Simulation summary

[r²SCAN] In2Ga3Sb2As3 (Imm2, no. 44): volume = 27.4 Å³ per atom
[HSE] RaSrMgMoO6 (F-43m, no. 216): bulk modulus = 134 GPa
[r2SCAN+D3(BJ)-ATM] LiIrSe2 (P-3m1, no. 164): lowest optical phonon at the zone centre (negative if imaginary) = 186.3 cm⁻¹
[r2SCAN+D3(BJ)] Bi2O2Se (I4/mmm), +0.5% uniaxial strain along [100]: energy relative to the unstrained cell = 0.181 meV/atom, uniaxial stress, positive in tension = 0.641 GPa
[AM05] LaGaSe2 (Pmn21, no. 31): hole mass (harmonic mean over directions) = 0.306 m_e
[r2SCAN+SOC] ZrV2S3Se3 (P3m1): density of states within about 0.2 eV of the Fermi level = 0.370 states/eV per atom, largest spin moment on one atom = 1.358 μB, largest orbital moment on one atom, in size = 0.023 μB
[r²SCAN] BeZn3Te4 (P3m1, no. 156): volume = 27.1 Å³ per atom
[SG4] Ti3SbGa2N2 (P3m1, no. 156): volume = 14.9 Å³ per atom
[r²SCAN] HfO2 (P42/nmc): density = 10.50 g/cm³, lattice constant a = 3.577 Å, lattice constant c = 5.203 Å, mean distance from Hf to its 4 nearest neighbours = 2.059 Å [experiment: HfO2 (tetragonal, P42/nmc): density 10 g/cm³ (high-temperature form)]
[MACE-MPA-0+D3(BJ) (machine-learned potential)] Li2InBS4 (I-4, no. 82): elastic constant C44 = 34.57 GPa, Poisson's ratio (Hill average) = 0.320, longitudinal speed of sound in a polycrystal = 5.387 km/s, transverse speed of sound in a polycrystal = 2.775 km/s, elastic Debye temperature = 350.6 K
[Stillinger-Weber (force field)] HgZn4S3Te2 (Imm2, no. 44): volume = 24.2 Å³ per atom
[HSE] MgZn2SeTe2 (I-4m2, no. 119): highest zone-centre vibration of the computed cell = 299.5 cm⁻¹
[vdW-DF3-opt2] SbRh3 (Pm-3m, no. 221): volume = 15.2 Å³ per atom
[PET-OMat-S (machine-learned potential)] Sc2SnSe2S2 (Cm, no. 8): energy of formation = -1.39 eV per atom
[GGA-PBEsol] Li2GeSe3 (Imm2, no. 44), (001)-plane biaxial strain: +2%, cell clamped out of plane: energy relative to the unstrained cell = 4.034 meV/atom, mean in-plane stress, positive in tension = 1.338 GPa
[HSE12s+SOC] BaAs3 (C2/m, no. 12), (001) in-plane biaxial strain of -0.8%: density of states within about 0.2 eV of the Fermi level = 0.025 states/eV per atom